DFT results

Formula & Space group & Case & Functional & Remark & Result \\
\hline
Sm2Fe4Co13 & C2/m & - & DFT (r2SCAN) & - & shear modulus 53 GPa; Young's modulus 143 GPa \\
Zn2HgMgSe4 & I-42m & - & DFT (r2SCAN) & - & electronic permittivity by r2SCAN 6.44 \\
lead disulfide & I4/mcm & Cd in an interstitial position (Cd_i) & a hydrogen-like model (on r2SCAN's band mass) & a hydrogen-like estimate & defect's donor level, below the conduction-band bottom 0.00 eV; defect's deepest level, from the nearer band edge 0.00 eV \\
Zr6C5O (131) & C2/m & - & PET-MAD & - & adsorption energy of whole H2O by a learned potential, which relaxed the structures -0.81 eV \\
Cr3Si-type Nb3Sb (211) & - & - & the study of adsorption in HSE06 (starting from r2SCAN's structures) & - & adsorption energy of H by HSE06 -1.23 eV; adsorption energy of S by HSE06 -3.77 eV; adsorption energy of H less that of S by HSE06 2.54 eV \\
HfTc2Sb & Fm-3m & (311) surface & r2SCAN+rVV10 & - & work function 4.03 eV \\
CoFeTiSi & F-43m & - & DFT (r2SCAN) & - & bulk modulus 210 GPa \\
TmRbBr4 & C2/c & - & r2SCAN+rVV10 & - & volume 36.1 Å³/atom \\
SnKAs & P63mc & - & DFT (r2SCAN) & - & energy of the cheapest swap of two unlike atoms 1.17 eV \\
Y2CaO & R-3m & - & DFT (r2SCAN) & - & volume 24.7 Å³/atom \\
GaAuBa (0001) & P63/mmc & - & DFT (r2SCAN) & - & work function 1.79 eV \\
ScBiO4 & P2/c & - & hybrid DFT (HSE06) & - & bulk modulus in HSE06 158 GPa; shear modulus in HSE06 73 GPa; Young's modulus in HSE06 191 GPa \\